Simulation summary

| Compound | Case | Functional | Remark | Initial-state Zn 1s binding-energy shift (relative to its element's mean in the defect-free film) [eV] | Initial-state Zn 1s binding-energy shift (relative to the same atom without the defect) [eV] |
|---|---|---|---|---|---|
| amorphous In-Zn oxide (In:Zn = 2:1) | Zn atom (bonded to 4 O; 2.17 Å from the defect) at interstitial H (charge -1; as a hydroxyl; nearest metals Zn at 2.2 Å, In at 2.3 Å, In at 2.4 Å, In at 2.6 Å and Zn at 2.7 Å) | r²SCAN | not checked against measurements; a learned potential made the glass; it may ionize in a larger cell; metals trap two of the electrons, and in HSE06 such forms are almost never as stable as charge +1; includes a lasting rearrangement of the glass; without the cell's charged background, about 0.2 eV higher per unit of positive charge; with the core hole its sign may differ | 0.65 | 0.11 |